First-principles data

Calculations on the MgSe0.125S0.875/ZnSe interface on ZnSe(001) with HSE06 + spin-orbit coupling yield a CBO (second layer relative to the first layer) of -0.525 eV, a VBO (first layer relative to the second layer) of -1.386 eV, a calculated bandgap of the first layer of 4.234 eV and a calculated bandgap of the second layer of 2.323 eV.
Calculations on I-43m Pd16S7(110) on P63/mmc Cr2AlC(0001) with r2SCAN+rVV10 yield a work of separation per unit area of 3.97 J/m², a d_min (film–substrate) of 2.23 Å and a contact potential of 0.72 eV.
Calculations on WS2 (0001) on top of YOF (0001) with r2SCAN+rVV10 with HSE06 band edges yield a VBO (film relative to the substrate) of 1.90 eV and a CBO (film relative to the substrate) of -3.25 eV.
Calculations on an YCu5 (10-10)/CaWO4 (101) stack with r2SCAN+rVV10 with HSE06 band edges (remark: this method failed a lab check: a barrier's change between two metals on one substrate) yield an E_c − E_F at the interface of 0.42 eV and an E_F − E_v at the interface of 5.16 eV.
Calculations on NiO (100) covered by PrOBr (001) with r2SCAN+rVV10 yield a work of separation per unit area of 0.43 J/m², a d_min (film–substrate) of 2.99 Å and a dipole-induced potential shift at the interface of -0.51 eV.
With r2SCAN+rVV10, we obtain for TeO2 (101) covered by Ba5Ta4O15 (0001) a work of separation per unit area of 0.69 J/m², a d_min (film–substrate) of 1.92 Å and a dipole-induced potential shift at the interface of -0.93 eV.
With r2SCAN+rVV10 with HSE06 band edges, we obtain for PtS (110) on top of SrS2 (100) a VBO (film relative to the substrate) of -0.24 eV and a CBO (film relative to the substrate) of -1.05 eV.
With r2SCAN+rVV10, we obtain for I41/amd Mg2NF(001) on Pnnm RuP2(101) a work of separation per unit area of 1.50 J/m², a d_min (film–substrate) of 1.91 Å and a dipole-induced potential shift at the interface of -2.66 eV.
Calculations on monolayer In2Se3-oct stacked on monolayer WSTe with r2SCAN+rVV10 with HSE06 band edges (remark: unreliable, as it has next to no gap) yield a CBO (top layer relative to the bottom layer) of -1.302 eV.
With r2SCAN+rVV10 with HSE06 band edges, we obtain for Sb2S3 (100) on top of SiGe (110) a VBO (film relative to the substrate) of -1.28 eV and a CBO (film relative to the substrate) of -0.50 eV.
Calculations on an YSb (100)/GeSe (100) stack with r2SCAN+rVV10 with HSE06 band edges (remark: this method failed a lab check: a barrier's change between two metals on one substrate) yield an E_c − E_F at the interface of 0.82 eV and an E_F − E_v at the interface of 0.52 eV.
Calculations on NiAs on top of H-terminated diamond (100) with r2SCAN meta-GGA yield an interfacial energy of 0.99 J/m².
With r2SCAN meta-GGA, we obtain for VP on top of AlGaN2 (0001) an interfacial energy of 1.59 J/m².
Calculations on MgS (100) covered by Ta2GaC (0001) with r2SCAN+rVV10 yield a d_min (film–substrate) of 2.61 Å and a dipole-induced potential shift at the interface of 2.38 eV.
With r2SCAN+rVV10, we obtain for Sb(0001) on Si-ended Mo3Si(110) (A15 structure) an interface separation energy of 1.24 J/m², a W_adh (upper limit 2 × metal surface energy) of 0.60 J/m², an equilibrium wetting angle θ_eq of 0 degrees and a separation between the metal and substrate slabs of 2.08 Å.
With r2SCAN+rVV10 with HSE06 band edges, we obtain for SrTiO3 (110) on top of GdTaO4 (001) (remark: 4f levels left out) a VBO (film relative to the substrate) of 0.74 eV and a CBO (film relative to the substrate) of -1.53 eV.